First-principles data

Within DFT (r2SCAN), In4O8Si (C2/m, #12) is found to have a density ρ of 6.039 g/cc, an average nearest-neighbour interatomic distance of 1.965 Å, a unit-cell edge length a of 13.24 Å, a b-axis length of 3.191 Å, a lattice parameter c of 10.10 Å and a β (conventional cell) of 127.5 deg. Al2LaO6Sc (Imm2, #44) was studied in DFT-PBEsol, where its density ρ equals 5.429 g/cc, its average nearest-neighbour interatomic distance equals 1.958 Å, its unit-cell edge length a equals 5.291 Å, its b-axis length equals 7.399 Å, its lattice parameter c equals 5.216 Å and its average distance from the Sc site to its 5 nearest neighbors equals 2.161 Å. Within r²SCAN+D3(BJ), BiPTeZn (R-3m, #166) is found to have a density ρ of 6.965 g/cc, an average nearest-neighbour interatomic distance of 2.736 Å, a unit-cell edge length a of 4.126 Å, a lattice parameter c of 42.00 Å and an average distance from the Bi site to its 6 nearest neighbors of 3.041 Å. Cu5Mo (P-62m, #189) was studied in DFT (r2SCAN), where its density ρ equals 9.351 g/cc, its average nearest-neighbour interatomic distance equals 2.562 Å, its unit-cell edge length a equals 4.461 Å, its lattice parameter c equals 4.261 Å and its average distance from the Cu site to its 12 nearest neighbors equals 2.585 Å. Within DFT (r2SCAN), Mo4Pd4Ti3V (Amm2, #38) is found to have a density ρ of 9.112 g/cc and an average nearest-neighbour interatomic distance of 2.623 Å. Within DFT (r2SCAN), Mg2AgAu3Cu10 (Cm) is found to have a density ρ of 10.11 g/cc, an average nearest-neighbour interatomic distance of 2.524 Å, a unit-cell edge length a of 10.57 Å, a b-axis length of 8.104 Å, a lattice parameter c of 5.504 Å and a β (conventional cell) of 105.6 deg. Within DFT (r2SCAN), Hg5MgTe6 (P3m1, #156) is found to have a density ρ of 7.026 g/cc, an average nearest-neighbour interatomic distance of 2.836 Å, a unit-cell edge length a of 4.634 Å, a lattice parameter c of 22.78 Å and an average distance from the Hg site to its 4 nearest neighbors of 2.848 Å. Within hybrid DFT (HSE06), NbO6ScSr2 (P4/mcc, #124) is found to have a density ρ of 5.185 g/cc, an average nearest-neighbour interatomic distance of 2.108 Å, a unit-cell edge length a of 5.671 Å and a lattice parameter c of 8.147 Å. CrN3TiV (P3m1, #156) was studied in DFT-PBEsol (remark: not the ground state), where its density ρ equals 6.125 g/cc, its average nearest-neighbour interatomic distance equals 2.044 Å, its unit-cell edge length a equals 2.935 Å, its lattice parameter c equals 7.006 Å and its average distance from the Ti site to its 6 nearest neighbors equals 2.084 Å. Within DFT-PBEsol, AlFeTi (I4mm, #107) is found to have a density ρ of 5.425 g/cc, an average nearest-neighbour interatomic distance of 2.489 Å, a unit-cell edge length a of 2.943 Å, a lattice parameter c of 9.236 Å and an average distance from the Ti site to its 12 nearest neighbors of 2.722 Å. Cu2HgSnS2Se2 (P1) was studied in DFT (r2SCAN), where its density ρ equals 6.044 g/cc, its average nearest-neighbour interatomic distance equals 2.381 Å, its unit-cell edge length a equals 6.929 Å, its b-axis length equals 6.971 Å and its lattice parameter c equals 8.038 Å. BaBiCuSe3 (Cmcm, #63) was studied in DFT (r2SCAN), where its density ρ equals 6.652 g/cc, its average nearest-neighbour interatomic distance equals 2.703 Å, its unit-cell edge length a equals 4.247 Å, its b-axis length equals 13.93 Å, its lattice parameter c equals 10.92 Å and its mean distance between the Se site and its first-shell neighbors equals 2.651 Å.